Calculated properties

Calculations on Rbᵢ× in RbMg₂AsSe (I4̄m2) (25-atom supercell, -1% in-plane biaxial strain, (001)-oriented in the ordered crystal's frame, pure-element reservoirs) with AM05 (remark: doubtful: it includes the strain energy of another functional's geometry) yield a defect formation energy of -0.1 eV.
Calculations on Mg_Ca× in ordered CaMg₀.₅Cd₀.₅NI (Cmm2) (vs. pure elements, 32 atoms/cell) with DFT-r2SCAN (remark: doubtful: it includes the strain energy of another functional's geometry) yield a defect formation energy of 0.7 eV.
Calculations on Liᵢ× in cubic aluminium arsenide (Al-rich limit, 54-atom supercell) with PET-OMAD-S (machine-learned potential) yield a defect formation energy of -0.7 eV.
With DFT-PBE, we obtain for V_N× (next to 1 In and 5 Sc) in ordered Sc₀.₆In₀.₄N (C2/m) (vs. pure elements, 30 atoms/cell) a defect formation energy of 3.0 eV.